DFT results

a (100)-oriented YSc4N5 surface in C2/m (13.9-Å-thick slab) was studied in DFT (PBEsol), where its ionization potential equals 3.9 eV.

Within HSEsol, a 2D sheet of ScFeCl6 in R3 (2-layer slab) is found to have an ionization potential of 8.8 eV.

Experiment gives CdS (phase not stated) an ionisation energy of 6.7 eV (single crystal, (110) face, 1x1 surface). Within DFT (PBE), the (110) surface of zinc-blende CdS in F-43m (6.3 Å film) is found to have an ionization potential of 5.9 eV.

a (001)-oriented Ir2SbAsS2 surface in P21 (11.8-Å-thick slab) was studied in DFT-LDA, where its ionization potential equals 5.2 eV.